Calculated properties

rhombohedral YOF (0001)/orthorhombic Si2N2O (010) interface by r2SCAN+rVV10 with HSE06 band edges => valence offset (film less substrate) -1.60 eV, conduction offset (film less substrate) -1.59 eV
cubic HfW2 (100)/orthorhombic Sb2Se3 (100) by r2SCAN+rVV10 (remark: this method failed a lab check: work of separation) => work of separation 3.32 J/m²
cubic LaP (100)/tetragonal PbTiO3 (210) by r2SCAN+rVV10 => shortest distance across 2.48 Å, interface dipole 0.10 eV
cubic CaS (100)/monoclinic Sb2AsS2 (20-1) interface by r2SCAN+rVV10 with HSE06 band edges => valence offset (film less substrate) -1.40 eV, conduction offset (film less substrate) 1.39 eV